Within LAK ΔSCF on r²SCAN geometries, an O atom (neighbours Ga at 1.81 Å (which has 4 O), In at 2.07 Å (4 O), In at 2.42 Å (6 O); 2.03 Å from the defect) at an O vacancy (charge +2; the missing O was bonded to 1 In and 2 Ga; nearest metals Ga at 2.0 Å, In at 2.4 Å, Ga at 3.0 Å, Ga at 3.1 Å and Ga at 3.2 Å) in amorphous mixed oxide of indium, gallium and zinc in the atomic proportions 1:2:1 (remark: not checked against measurements; a learned potential made the glass; without the cell's charged background, about 0.2 eV higher per unit of positive charge) is found to have an O 1s core-level shift (CLS) from the mean O binding energy in the pristine film of -0.25 eV.
An O atom (bonded to 2 Hf at 1.92 to 2.00 Å with an angle of 102°; 3.3 Å from the defect's centre; 1.4 Å into the amorphous HfO2 from the interface) at an O vacancy with added H (charge +1; 1.9 Å into the amorphous HfO2 from the interface) in a stack of amorphous HfO2 on monolayer WSe2 was studied in r²SCAN ΔSCF on HSE06+D3(BJ) geometries (remark: atoms' shifts narrowly missed their lab check; one small model of the interface), where its O 1s core-level shift with respect to the mean binding energy in the interior of a-HfO₂ without the defect equals -0.59 eV.
An O atom (bonded to 1 H at 0.99 Å and 2 Al at 1.77 to 1.99 Å; bonded to the added H; 4.1 Å into the amorphous Al2O3 from the interface) at an O vacancy with added H (charge +3; 3.4 Å into the amorphous Al2O3 from the interface) in a stack of amorphous Al2O3 on amorphous InGaZnO4 was studied in r²SCAN ΔSCF on HSE06 geometries (remark: atoms' shifts narrowly missed their lab check; one small model of the interface; includes a wider rearrangement of the stack; atoms move off their sites; the passivant doesn't stay bonded at the defect), where its E_B(O 1s, with defect) − E_B(O 1s, same atom without defect) equals 1.73 eV.
An O atom (bonded to 2 Si at 1.57 to 1.78 Å with an angle of 152°; 2.3 Å from the defect's centre; 5.6 Å into the amorphous SiO2 from the interface) at interstitial H (charge -1; 4.5 Å into the amorphous SiO2 from the interface) in a stack of amorphous Al₂O₃/amorphous SiO₂ heterostructure was studied in HSE06 ΔSCF (remark: atoms' shifts narrowly missed their lab check; one small model of the interface), where its E_B(O 1s, with defect) − E_B(O 1s, same atom without defect) equals -2.70 eV.
An O atom (neighbours Ga at 1.91 Å (which has 4 O), Zn at 1.96 Å (3 O), Zn at 2.07 Å (4 O), Zn at 2.14 Å (4 O); 3.06 Å from the defect) at an O vacancy with one H 2.2 Å away (charge -1; as H on metal; the missing O was bonded to 1 Ga and 3 Zn; the metals nearest to the vacant site are Ga at 1.5 Å, Zn at 1.7 Å, Zn at 1.8 Å, Zn at 2.0 Å and Ga at 3.3 Å) in amorphous Ga-Zn oxide (Ga:Zn = 1:1) was studied in LAK ΔSCF on r²SCAN geometries (remark: not checked against measurements; a learned potential made the glass; metals trap two of the electrons; without the cell's charged background, about 0.2 eV higher per unit of positive charge), where its O 1s core-level shift (CLS) from the mean O binding energy in the pristine film equals 0.35 eV.
An O atom (bonded to 3 Mo of the surface; one of 2 alike) of reacted SO2 (split into 2 × O (on Mo) and S (on Mo)) on bare Mo(110) (coverage 0.89 per nm²) was studied in RPBE ΔSCF on r²SCAN+rVV10 geometries (remark: not checked against measurements; other products may be lower), where its O 1s BE shift (after adding the work function of the surface without adsorbates, reference: O attached to S in SO₂ vapor) equals -5.03 eV.
Within LAK ΔSCF on r²SCAN geometries, an O atom (bonded to 3 Hf at 1.99 to 2.19 Å; 2.2 Å from the defect's centre; 3.6 Å into the amorphous HfO2 from the electrode's outer plane) at interstitial F (1.7 Å into the amorphous HfO2 from the electrode's outer plane) in a stack of metal-insulator-metal stack (amorphous HfO₂, TiN(001) electrodes) (remark: atoms' shifts narrowly missed their lab check; one small model of the interface; the stack has a lower, rebuilt form; includes a wider rearrangement of the stack; atoms move off their sites; the shift's zero is unsure by a few tenths of an eV) is found to have an O 1s core-level shift (CLS) referenced to the average binding energy 3 to 5.5 Å from the metal in amorphous HfO₂ with the defect absent of -0.42 eV.
Within HSE06 ΔSCF on r²SCAN geometries, an O atom (neighbours Ga at 1.87 Å (which has 4 O), In at 2.18 Å (6 O), In at 2.28 Å (6 O), In at 2.31 Å (6 O)) in amorphous mixed oxide of indium, gallium and zinc in the atomic proportions 3:2:1 (non-defective cell, melt-quench realization 5) (remark: not checked against measurements; a learned potential made the glass) is found to have an O 1s core-level shift (CLS) from the mean O binding energy in the pristine film of 0.07 eV.
An O atom (neighbours In at 2.08 Å (which has 5 O), In at 2.09 Å (5 O), Zn at 2.18 Å (5 O), In at 2.38 Å (5 O); 1.88 Å from the defect) at an O vacancy (charge +2; the missing O was bonded to 2 In and 1 Zn; nearest metals Zn at 2.3 Å, In at 2.3 Å, In at 2.5 Å, Zn at 3.0 Å and Zn at 3.1 Å) in amorphous In-Zn oxide (In:Zn = 5:1) was studied in r²SCAN ΔSCF (remark: not checked against measurements; a learned potential made the glass; without the cell's charged background, about 0.2 eV higher per unit of positive charge), where its O 1s core-level shift (CLS) from the mean O binding energy in the pristine film equals 0.61 eV.
An O atom (of a hydroxyl; neighbours Ga at 1.88 Å (which has 4 O), Ga at 1.88 Å (4 O); H at 1.015 Å; 1.01 Å from the defect) at interstitial H (charge +1; as a hydroxyl; nearest metals Ga at 2.4 Å, Ga at 2.6 Å, Zn at 2.6 Å, Ga at 2.6 Å and Zn at 3.2 Å) in amorphous GaZnO_x (Ga/Zn = 2/1) was studied in r²SCAN ΔSCF (remark: a learned potential made the glass; without the cell's charged background, about 0.2 eV higher per unit of positive charge), where its O 1s core-level shift (CLS) from the mean O binding energy in the pristine film equals 1.47 eV.
Within PBEsol ΔSCF on HSE06 geometries, an O atom (bonded to 3 Si at 1.75 to 1.76 Å; 4.2 Å from the defect's centre; 3.1 Å into the amorphous SiO2 from the interface at the Si face (0001) of 4H-SiC) at an O vacancy (charge +2; 5.4 Å into the amorphous SiO2 from the interface at the C face (000-1) of 4H-SiC) in a stack of nitrided SiO2 on the polar faces of 4H-SiC (remark: atoms' shifts narrowly missed their lab check; one small model of the interface; not converged with the cell's size) is found to have an O 1s core-level shift with respect to the mean binding energy in the interior of a-SiO₂ without the defect of 1.77 eV, an initial-state part of ΔE_B(O 1s) w.r.t. the mean E_B of interior sites in amorphous SiO₂ with the defect absent of 2.34 eV and a final-state contribution to the O 1s core-level shift relative to the mean line inside defect-free amorphous SiO₂ of -0.57 eV.
Within HSE06 ΔSCF on r²SCAN geometries, an O atom (neighbours Ga at 1.84 Å (which has 4 O), Ga at 1.91 Å (4 O), Ga at 2.01 Å (3 O); 2.95 Å from the defect) at an O vacancy (charge 0; the missing O was bonded to 3 Ga; nearest metals Ga at 1.4 Å, Ga at 1.5 Å, Ga at 2.3 Å, Ga at 3.3 Å and Ga at 3.3 Å) in amorphous Ga2O3 (remark: not checked against measurements; a learned potential made the glass) is found to have an O 1s core-level shift (CLS) from the mean O binding energy in the pristine film of 0.41 eV.
Within r²SCAN ΔSCF on HSE06 geometries, an O atom (bonded to 1 H at 0.97 Å and 3 Zr at 2.16 to 2.37 Å; bonded to the added H; 4.5 Å into the amorphous ZrO2 from the interface) at interstitial H (charge +1; 4.6 Å into the amorphous ZrO2 from the interface) in a stack of amorphous ZrO2 on amorphous SiO2 (remark: atoms' shifts narrowly missed their lab check; one small model of the interface) is found to have an O 1s core-level shift with respect to the mean binding energy in the interior of a-ZrO₂ without the defect of 1.92 eV.
An O atom (in C4H13N2OZr; bonded to H and Zr; accepting an H bond from O) of the adsorbed product of the step O-Zr(NMe2)3* + H2O → O-Zr(NMe2)2(OH)* + HNMe2 (earlier: Zr(NMe2)4 binds at O-H and loses NMe2 as HNMe2) on hydroxylated hexagonal La₂O₃(0001) (10.0 OH/nm²) (adsorbed at an areal density of 0.83/nm²) was studied in HSE06 ΔSCF on r²SCAN+rVV10 geometries (remark: its lab check passed, but had no case like this; one of several forms of this termination; the surface is metastable, as it has a lower form; the substrate's O line converged slowly; the product may have lower forms; a little less sure, as it converged slowly), where its O 1s binding energy shift relative to the substrate peak equals 2.24 eV.
An O atom (neighbours Ga at 1.86 Å (which has 3 O), Zn at 1.99 Å (4 O), In at 2.09 Å (5 O); 2.78 Å from the defect) at an O vacancy (charge 0; the missing O was bonded to 2 Ga and 1 Zn; nearest metals Ga at 1.3 Å, Ga at 1.5 Å, Zn at 3.1 Å, Ga at 3.9 Å and In at 3.9 Å) in low-density amorphous InGaZnO₄ (5.24 g/cm³) was studied in r²SCAN ΔSCF (remark: not checked against measurements; a learned potential made the glass), where its O 1s core-level shift (CLS) from the mean O binding energy in the pristine film equals -0.47 eV.
A complex of Si on the Zr site and Mg on the Zr site in monoclinic ZrO₂ (P2₁/c) (charge -2, atom: O with 1 Si at 1.64 Å, 1 Mg at 2.01 Å and 1 Zr at 2.07 Å, 1.6 Å from the defect) was studied in r²SCAN ΔSCF (remark: such values missed their lab check), where its O 1s core-level shift relative to the same site in the perfect crystal equals 0.36 eV, its O 1s core-level binding energy shift relative to the average over O sites in the perfect crystal equals 0.13 eV, its O 1s initial-state CLS vs. the equivalent site in defect-free bulk equals -0.34 eV and its screening contribution to the O 1s binding-energy shift with respect to the corresponding site in the pristine crystal equals 0.70 eV.
An O atom (of a hydroxyl; neighbours Ga at 1.94 Å (which has 3 O), Zn at 2.10 Å (4 O), Zn at 2.12 Å (4 O); H at 0.981 Å; 0.98 Å from the defect) at interstitial H (charge -1; as a hydroxyl; nearest metals Zn at 2.4 Å, Zn at 2.5 Å, Ga at 2.6 Å, Zn at 2.7 Å and Ga at 3.2 Å) in amorphous GaZnO_x (Ga/Zn = 1/2) was studied in HSE06 ΔSCF on r²SCAN geometries (remark: a learned potential made the glass; the structure isn't a minimum in HSE06; metals trap two of the electrons, and in HSE06 such forms are almost never as stable as charge +1; includes a lasting rearrangement of the glass; without the cell's charged background, about 0.2 eV higher per unit of positive charge), where its O 1s core-level shift (CLS) from the mean O binding energy in the pristine film equals 1.36 eV.
Within LAK ΔSCF on r²SCAN geometries, an O atom (bonded to 3 Hf at 1.98 to 2.17 Å; 3.7 Å from the defect's centre; 4.4 Å into the monoclinic HfO2(010) from the electrode's outer plane) at C on O's site (1.3 Å outside the electrode's outer plane) in a stack of monoclinic HfO₂(010) between platinum(111) electrodes (remark: atoms' shifts narrowly missed their lab check; one small model of the interface; atoms move off their sites; the shift's zero is unsure by a few tenths of an eV) is found to have an O 1s core-level binding-energy shift ΔE_B from the mean peak position 3 to 5.5 Å from the metal in monoclinic HfO₂(010) with the defect absent of -0.02 eV.
An O atom (bonded to 1 Si at 1.66 Å and 1 P at 1.66 Å with an angle of 151°; bonded to the added P; 0.1 Å into the Si0.5Ge0.5 from the Si0.5Ge0.5/SiO2 interface at the channel's upper face) at a Si dangling bond (backed by one Ge, one O and one Si) with P in place of the Si (charge 0; 0.5 Å into the Si0.5Ge0.5 from the Si0.5Ge0.5/SiO2 interface at the channel's upper face) in a stack of HfO₂/SiO₂ dielectric stack on the (001) surface of Si₀.₅Ge₀.₅ constrained in plane to the Si lattice constant was studied in HSE06 ΔSCF (remark: atoms' shifts narrowly missed their lab check; one small model of the interface; the alloy is an ordered stand-in; includes this model's interface dipole), where its O 1s BE shift vs. the mean BE inside defect-free a-SiO₂ on the channel's top surface equals -0.95 eV.
Within PBEsol ΔSCF on r²SCAN+rVV10 geometries, an O atom (bonded to C, and to Al of the surface) of intact adsorbed hexafluoroacetylacetone (enol) on amorphous Al₂O₃ with 7.2 F atoms/nm² (adsorbed at an areal density of 0.90/nm²) (remark: not checked against measurements; one small patch, and a learned potential made the glass; the surface is metastable, as it has a lower form) is found to have an O 1s chemical shift relative to O bonded to C in gas-phase Hhfac of 0.35 eV.
Within r²SCAN ΔSCF, an O atom (bonded to 1 Zr at 2.12 Å, 2 W at 2.15 to 2.17 Å and 1 La at 2.53 Å; bonded to the added La; 1.5 Å outside the electrode's outer plane that the polarization points towards) at La on Zr's site (2.7 Å into the orthorhombic Hf0.5Zr0.5O2 from the electrode's outer plane that the polarization points towards) in a stack of slab of orthorhombic Hf₀.₅Zr₀.₅O₂ between the (001) faces of two tungsten electrodes, with a further 6.0 O atoms per square nanometre (remark: atoms' shifts narrowly missed their lab check; one small model of the interface; the stack has a lower, rebuilt form; includes a wider rearrangement of the stack) is found to have an E_B(O 1s, with defect) − E_B(O 1s, same atom without defect) of 0.45 eV.
An O atom (bonded to 2 Zr at 2.08 to 2.41 Å and 2 Hf at 2.16 to 2.30 Å; 2.3 Å from the defect's centre; 5.2 Å into the orthorhombic Hf0.5Zr0.5O2 from the interface) at an O vacancy (charge +2; 4.5 Å into the orthorhombic Hf0.5Zr0.5O2 from the interface) in a stack of o-Hf₀.₅Zr₀.₅O₂(100) on a-SiO₂ was studied in r²SCAN ΔSCF on HSE06 geometries (remark: atoms' shifts narrowly missed their lab check; one small model of the interface; the alloy is an ordered stand-in; includes a wider rearrangement of the stack), where its E_B(O 1s, with defect) − E_B(O 1s, same atom without defect) equals 0.45 eV.
An O atom (neighbours Zn at 1.98 Å (which has 4 O), In at 2.15 Å (5 O), In at 2.21 Å (6 O), In at 2.22 Å (5 O)) in amorphous InZnO_x (In/Zn = 2/1) (non-defective cell, melt-quench realization 8) was studied in LAK ΔSCF on r²SCAN geometries (remark: not checked against measurements; a learned potential made the glass), where its O 1s core-level shift (CLS) from the mean O binding energy in the pristine film equals 0.02 eV.
Within HSE06 ΔSCF, an O atom (bonded to 1 N at 1.37 Å and 2 Ga at 2.00 to 2.03 Å; bonded to the added N; 2.6 Å into the amorphous InGaZnO4 from the interface) at an O vacancy with 2 N in place of 2 O beside it (charge +5; spin moment 1 μB; 1.4 Å into the amorphous InGaZnO4 from the interface) in a stack of amorphous SiO₂/amorphous InGaZnO₄ heterostructure (remark: atoms' shifts narrowly missed their lab check; one small model of the interface; the mean of any spin-split line; includes a wider rearrangement of the stack; an unsure alignment; atoms move off their sites; the defect has rebonded away from its first site) is found to have an E_B(O 1s, with defect) − E_B(O 1s, same atom without defect) of 3.35 eV.
An O atom (bonded to 3 Si at 1.74 to 1.97 Å; 2.3 Å from the defect's centre; 1.4 Å into the amorphous SiO2 from the interface at the N face (000-1) of GaN) at an O vacancy (charge 0; 2.7 Å into the amorphous SiO2 from the interface at the N face (000-1) of GaN) in a stack of SiO2 on the polar faces of GaN was studied in HSE06 ΔSCF (remark: atoms' shifts narrowly missed their lab check; one small model of the interface), where its O 1s core-level shift with respect to the mean binding energy in the interior of a-SiO₂ without the defect equals 1.00 eV.
Zr on Hf's site next to interstitial Cu in monoclinic HfO2 (P21/c) (charge +3, atom: O with 1 Cu at 1.83 Å, 2 Hf at 2.18 to 2.20 Å and 1 Zr at 2.32 Å, 1.8 Å from the defect) was studied in HSE06 ΔSCF on r²SCAN geometries (remark: such values missed their lab check), where its O 1s core-level shift relative to the same site in the perfect crystal equals 1.61 eV and its O 1s core-level binding energy shift relative to the average over O sites in the perfect crystal equals 1.35 eV.
Within HSE06 ΔSCF on r²SCAN geometries, a complex of a missing La atom and Hf on the Al site in rhombohedral perovskite AlLaO₃ (charge -2, atom: O with 2 Al at 1.87 to 1.88 Å and 3 La at 2.59 to 2.66 Å, 2.7 Å from the defect) (remark: such values missed their lab check) is found to have an O 1s binding energy shift with respect to the pristine bulk of -0.53 eV.
Within PBEsol ΔSCF on HSE06 geometries, an O atom (bonded to 1 H at 0.97 Å, 3 Zn at 2.07 to 2.27 Å and 1 In at 2.39 Å; bonded to the added H; 7.0 Å into the amorphous InGaZn4O7 from the interface) at N on O's site with added H (charge +5; spin moment 1 μB; 6.7 Å into the amorphous InGaZn4O7 from the interface) in a stack of amorphous Al₂O₃/amorphous InGaZn₄O₇ heterostructure (remark: atoms' shifts narrowly missed their lab check; one small model of the interface; the mean of any spin-split line; includes a wider rearrangement of the stack; an unsure alignment; atoms move off their sites) is found to have an E_B(O 1s, with defect) − E_B(O 1s, same atom without defect) of 2.43 eV.
An O atom (bonded to 2 Hf at 1.90 to 1.94 Å with an angle of 142°; 0.8 Å from the defect's centre; 2.4 Å into the amorphous HfO2 from the interface at the Ga face (0001) of GaN) at an O vacancy (charge 0; 2.5 Å into the amorphous HfO2 from the interface at the Ga face (0001) of GaN) in a stack of HfO₂ on (0001) GaN was studied in PBEsol ΔSCF on HSE06 geometries (remark: atoms' shifts narrowly missed their lab check; one small model of the interface; atoms move off their sites), where its E_B(O 1s, with defect) − E_B(O 1s, same atom without defect) equals -0.89 eV, its initial-state contribution to the O 1s core-level shift relative to the same atom without the defect equals -0.77 eV and its O 1s ΔBE, final-state part (with defect minus without, same atom) equals -0.12 eV.
An O atom (bonded to 1 H at 0.96 Å and 2 Hf at 2.15 to 2.25 Å; bonded to the added H; 1.0 Å into the amorphous HfO2 from the interface) at an O vacancy with added NH (charge +6; 0.7 Å into the amorphous In3GaZn2O8 from the interface) in a stack of amorphous HfO2 on amorphous In3GaZn2O8 was studied in HSE06 ΔSCF (remark: atoms' shifts narrowly missed their lab check; one small model of the interface; includes a wider rearrangement of the stack; atoms move off their sites; the passivant doesn't stay bonded at the defect; a lower structure may be missing), where its E_B(O 1s, with defect) − E_B(O 1s, same atom without defect) equals 3.12 eV.
An O atom (bonded to 4 Al at 1.81 to 2.04 Å; 4.4 Å from the defect's centre; 4.1 Å into the amorphous Al2O3 from the interface) at an O vacancy (charge +2; 3.1 Å into the amorphous Al2O3 from the interface) in a stack of amorphous HfO₂/amorphous Al₂O₃ heterostructure was studied in r²SCAN ΔSCF on HSE06 geometries (remark: atoms' shifts narrowly missed their lab check; one small model of the interface; atoms move off their sites; the defect has rebonded away from its first site), where its O 1s core-level shift with respect to the mean binding energy in the interior of a-Al₂O₃ without the defect equals 1.52 eV.
A complex of Ti on the Hf site and La on the Zr site in ordered Hf₀.₅Zr₀.₅O₂ (Pc) (polar orthorhombic phase, Hf and Zr in alternate (001) planes, charge -1, atom: O with 1 Ti at 1.85 Å, 1 Zr at 2.11 Å and 1 La at 2.25 Å, 1.9 Å from the defect) was studied in r²SCAN ΔSCF (remark: such values missed their lab check), where its O 1s core-level shift relative to the same site in the perfect crystal equals -0.31 eV, its O 1s core-level binding energy shift relative to the average over O sites in the perfect crystal equals -0.53 eV, its O 1s initial-state CLS vs. the equivalent site in defect-free bulk equals -0.12 eV and its screening contribution to the O 1s binding-energy shift with respect to the corresponding site in the pristine crystal equals -0.19 eV.